{"compound": "CsCl-type MnPd", "system": "+1.2% biaxial strain parallel to (001)", "experimental value": "unstrained MnPd (CuAuI type, P4/mmm): ordered moment 4.4 μB (for Mn, 298 K, neutron diffraction)", "method": "DFT-HSE06", "remark": "not the ground state", "D(E) averaged from about 0.2 eV below to about 0.2 eV above EF [states/eV per atom]": 0.311, "near-EF spin polarization [%]": -16.77, "max. atomic spin moment ms [μ_B]": 4.467, "average in-plane stress (tensile positive) [GPa]": -1.397}
{"compound": "NbMoSe4", "space_group": "Cmm2", "method": "DFT-HSE06", "D(E) averaged from about 0.2 eV below to about 0.2 eV above EF [states/eV per atom]": 0.324}
{"compound": "anti-CdI2-type Ti2O", "method": "DFT-r2SCAN", "D(E) averaged from about 0.2 eV below to about 0.2 eV above EF [states/eV per atom]": 0.322, "average Fermi velocity [10⁵ m/s]": 4.238}
{"compound": "tetragonal Ta5Mn4Ni", "space_group": "P4/mmm, No. 123", "method": "DFT (LDA)", "D(E) averaged from about 0.2 eV below to about 0.2 eV above EF [states/eV per atom]": 0.601}
{"compound": "orthorhombic ZrV5", "space_group": "Cmmm, No. 65", "method": "DFT-r2SCAN", "D(E) averaged from about 0.2 eV below to about 0.2 eV above EF [states/eV per atom]": 1.704}
{"compound": "monoclinic Hf5Au", "space_group": "C2/m, No. 12", "system": "same cell size and shape as Nb5Au", "method": "SG4", "D(E) averaged from about 0.2 eV below to about 0.2 eV above EF [states/eV per atom]": 1.140}
{"compound": "inverse Heusler Ti2FeGa", "space_group": "F-43m", "system": "+1.2% uniaxial strain along [111]", "method": "DFT-r2SCAN", "D(E) averaged from about 0.2 eV below to about 0.2 eV above EF [states/eV per atom]": 1.625, "average Fermi velocity [10⁵ m/s]": 1.504, "strain energy per atom [meV atom⁻¹]": 0.469, "axial stress under uniaxial loading (tensile positive) [GPa]": 1.184}
{"compound": "cubic TiOsFeAl", "space_group": "F-43m, No. 216", "method": "OFR2", "D(E) averaged from about 0.2 eV below to about 0.2 eV above EF [states/eV per atom]": 0.782, "average Fermi velocity [10⁵ m/s]": 2.667, "near-EF spin polarization [%]": -64.56, "max. atomic spin moment ms [μ_B]": 0.949}